| Crystal | System | Theory | Bonded N–H distance [Å] | Bonded N–C distance [Å] | Bonded N–Si distance [Å] | Vertical distance above the highest heavy atom of the adsorbate-free surface [Å] |
|---|---|---|---|---|---|---|
| bare Cu(111) slab | N atom (bonded to H, C and Si) of intact adsorbed SiH2(NHtBu)2, coverage 0.67 per nm² | r2SCAN+rVV10 | 1.01 | 1.48 | 1.71 | 3.2 |